A neutral As-on-Sn antisite defect in AsSn (space group #107) (32 atoms/cell) was studied in TASK, where its DOS near EF (about ±0.4 eV) equals 0.243 states/eV per atom.

Within r2SCAN, Si-site Co in beta-SiZr (space group #63) (1/12 substitution) is found to have a DOS near EF (about ±0.4 eV) of 0.445 states/eV per atom.

Within PET-OMAD-S (machine-learned potential), Au-site Cd in AuRu2Y3 (space group #123) (1/4 substitution) is found to have a substitutional energy of 0.92 eV.

BaTiV2O8 (space group C2/m) was studied in MACE-MPA-0 (machine-learned potential), where its Voigt–Reuss–Hill shear modulus equals 27.23 GPa, its Young's modulus (Voigt–Reuss–Hill average) equals 68.74 GPa, its polycrystalline Poisson's ratio ν (Hill average) equals 0.262, its polycrystalline longitudinal sound velocity equals 4.892 km/s, its speed of sound (shear waves, polycrystal) equals 2.777 km/s and its elastic Debye temperature θD equals 362.8 K.